Calculated properties

crystal  space group  case  theory  tin isomer shift referenced to SnO2 or CaSnO3 [mm/s]  quadrupole splitting (QS) at the Sn site [mm/s]  electric field gradient (EFG) Vzz at tin nuclei [×10²¹ V/m²]  Sn-site field-gradient asymmetry parameter
Y-Pt-Ga-Sn compound Y2Pt4Ga3Sn  P-4m2  Mössbauer hyperfine parameters of 119Sn  r²SCAN  1.51  0.60  -7.19  0.00
Pa-Os-Sn compound PaOsSn  P-62m  Mössbauer hyperfine parameters of 119Sn  r²SCAN  1.59  0.59  -7.08  0.27